[HSE06] monoclinic CaKO4V in Cc, element: K: mean potassium binding energy at interstitial sites = 0.49 eV, average K intercalation voltage = 0.49 V, volume increase of the K-filled structure relative to the unfilled host = -1.3 %, energy of the K-filled structure relative to competing phases = 71 meV atom⁻¹, computed band gap after filling with potassium = 1.97 eV